* ZrPI, neutral antisite Zr on the I sublattice in a sheet, calculated in a cell of 36 atoms: PBE0@PBE (remark: doubtful) calculated largest energy gap near the Fermi level 1.269 eV
* SrTiGeO₅ [P2₁/c], neutral O vacancy (site 4 of 5), calculated in a cell of 32 atoms: HSE06+D3(BJ)-ATM calculated largest energy gap near the Fermi level 3.696 eV, calculated electronic gap between occupied and empty levels 0.438 eV, total magnetization of the cell 2 Bohr magnetons, maximum local spin moment 0.603 Bohr magnetons